We ran rVV10 on TiSeTe (space group No. 186) and found that its cell volume per atom is 25.9 Å³ per atom. When CsSiS3 (space group No. 2) is calculated with PBEsol, the me* is 0.88 mₑ. When Hf3S2SeTe3 (space group No. 146) (-1% (0001) biaxial strain) is calculated with r2SCAN+D3(BJ), the average DOS within approximately ±0.2 eV of the Fermi level is 0.117 states/eV per atom, the E_strained − E_unstrained is 2.141 meV atom⁻¹ and the mean biaxial stress (tension positive) is -1.162 GPa. When BaCa2SeO6 (space group No. 148) (biaxially strained by +2% in the (0001) plane, cell otherwise fixed) is calculated with r2SCAN+D4, the ⟨ε∞⟩ is 3.546, the static refractive index n(0) averaged over directions is 1.883 and the Δn (ne − no) is -0.010. We ran PBEsol on RbLiCdO2 (space group No. 12) (biaxially strained by +3% in the (001) plane, cell otherwise fixed) (remark: without LO-TO splitting) and found that its highest Γ-point phonon frequency is 468 cm^-1. When NaAgO2 (space group No. 15) is calculated with r2SCAN (remark: without LO-TO splitting), the highest Γ-point phonon frequency is 587 cm^-1. We ran r2SCAN on Mg2HfZr3In6 (space group No. 107) (at p = 4.5 GPa) and found that its volume change is -4.960 %. When ZrPd3Au2 (space group No. 65) (-1% (001) biaxial strain) is calculated with MACE-MPA-0 (machine-learned potential), the E_strained − E_unstrained is 1.974 meV atom⁻¹ and the mean biaxial stress (tension positive) is -1.913 GPa. We ran r2SCAN on Mg2SnPbS2Se2 (space group No. 8) (-1% uniaxial deformation along [001]) and found that its minimum optical phonon frequency ω_min at the Γ point (imaginary modes negative) is 36.14 cm^-1, its ⟨ε∞⟩ is 9.071 and its static refractive index n(0) averaged over directions is 3.012. We ran HISS on ZrNb2CN2 (space group No. 139) and found that its computed energy band gap is 0.00 eV. When NaAg3TiS4 (space group P-43m) is calculated with PBEsol, the minimum optical phonon frequency ω_min at the Γ point (imaginary modes negative) is 42.23 cm^-1, the ⟨ε∞⟩ is 5.680, the static refractive index n(0) averaged over directions is 2.383 and the Δn (ne − no) is 0.000. When Ru2CuAl3 (space group P4/mmm) is calculated with MS2, the average DOS within approximately ±0.2 eV of the Fermi level is 0.287 states/eV per atom. When TiTaW4 (space group No. 65) is calculated with EAM (force field), the Voigt–Reuss–Hill shear modulus is 118.3 GPa, the Hill-averaged Young's modulus is 305.1 GPa, the Poisson's ratio (Voigt–Reuss–Hill average) is 0.289, the longitudinal wave speed cL in a polycrystal is 4.947 km s⁻¹, the polycrystalline shear wave velocity is 2.694 km s⁻¹ and the Debye temperature derived from elastic moduli is 352.4 K. We ran PET-OMat-S (machine-learned potential) on Ga3AlPSb3 (space group No. 8) (+2% (010) biaxial strain) and found that its E_strained − E_unstrained is 7.158 meV atom⁻¹ and its mean biaxial stress (tension positive) is 2.030 GPa. We ran HSE06+D3(BJ) on Cu2SiO3 (space group No. 36) (+1.6% (100) biaxial strain) and found that its computed minimum vertical band gap is 2.716 eV, its E_strained − E_unstrained is 6.520 meV atom⁻¹ and its mean biaxial stress (tension positive) is 5.320 GPa. We ran HSE06 on V2CGe (space group No. 160) (remark: doubtful: it includes the strain energy of another functional's geometry) and found that its formation energy is -0.56 eV per atom. When BrI (space group Cmcm) is calculated with HSE06+D3(BJ) (remark: doubtful: it relaxed to a cell whose proportions differ from the given one's by over 8%), the cell volume per atom is 35.7 Å³ per atom. We ran PBEsol on RbNaS (space group No. 129) and found that its low-frequency dielectric constant is 8.7. We ran PBEsol on TiNiSb (space group P4/nmm) and found that its minimum optical phonon frequency ω_min at the Γ point (imaginary modes negative) is 59.92 cm^-1. We ran HSE06 on Ge5S4Se (space group I4/mmm) and found that its computed minimum vertical band gap is 0.229 eV. When MgPdCuGa (space group No. 216) is calculated with r2SCAN, the average DOS within approximately ±0.2 eV of the Fermi level is 0.285 states/eV per atom and the average Fermi velocity is 11.43 10⁵ m/s. We ran vdW-DF2 on Li2AgSn (space group No. 216) and found that its minimum optical phonon frequency ω_min at the Γ point (imaginary modes negative) is 98.99 cm^-1. When Sr4Po3S (space group No. 221) is calculated with optB88-vdW, the bulk modulus is 34 GPa. When L12 TaCo3 (+0.8% (111) biaxial strain) is calculated with PET-MAD-S 1.6 (machine-learned potential), the minimum optical phonon frequency ω_min at the Γ point (imaginary modes negative) is 171.9 cm^-1. We ran PBEsol on Hf3Ti2In (space group Cmmm) (at 1.5 GPa) (remark: without LO-TO splitting) and found that its highest Γ-point phonon frequency is 222 cm^-1. When Rb2NaGaI4 (space group No. 10) is calculated with PBEsol, the low-frequency dielectric constant is 9.4. When Bi2Ti4O11 (space group C2/m) (+2% biaxial strain in the (001) plane, other dimensions held) is calculated with DD-r2SCANH, the computed energy band gap is 3.84 eV. When unstrained Bi2Ti4O11 (monoclinic, C2/c) is measured, the optical gap is 3.24 eV (powder, UV-Vis diffuse reflectance). We ran r2SCAN on CuInCl4 (space group No. 82) and found that its computed minimum vertical band gap is 1.520 eV. When Hf3TiP4 (space group No. 156) is calculated with HSE06, the computed energy band gap is 0.00 eV. When BaGa2Sb (space group No. 99) is calculated with r2SCAN+D3(BJ), the average DOS within approximately ±0.2 eV of the Fermi level is 0.301 states/eV per atom and the average Fermi velocity is 5.348 10⁵ m/s. We ran HSE06 on Ba2HfS4 (space group No. 139) and found that its cell volume per atom is 27.3 Å³ per atom. We ran HSE06 on ZnWN2 (space group No. 194) (-0.75% (10-10) biaxial strain) and found that its computed minimum vertical band gap is 2.387 eV.